First-principles data

crystal; symmetry; method; volume [Å³/atom]
monoclinic CsAsTe₂; P2₁/c; r2SCAN+rVV10; 38.2
monoclinic RaRbAsS₄; P2₁/m; r2SCAN+rVV10; 30.2